First-principles data

TlH3Br4 (R-3c) by r²SCAN+rVV10 -> formation energy per atom -0.4 eV atom⁻¹
Co2CuGe2 (Pmma) by r2SCAN -> formation energy per atom -0.1 eV atom⁻¹
K3ZrSeBrF4 (I4mm) by r2SCAN -> formation energy per atom -2.9 eV atom⁻¹
Sr3Sn2S7 (Pbam) by r²SCAN+rVV10 -> formation energy per atom -1.5 eV atom⁻¹
Nb5Ru4B (P21/m) by r2SCAN -> formation energy per atom -0.4 eV atom⁻¹
YAu3P2 (C2/m) by r2SCAN -> formation energy per atom -0.6 eV atom⁻¹
FeSi3 (P2/m) by r2SCAN -> formation energy per atom -0.1 eV atom⁻¹
InIrO (P-3) by r2SCAN -> formation energy per atom -0.9 eV atom⁻¹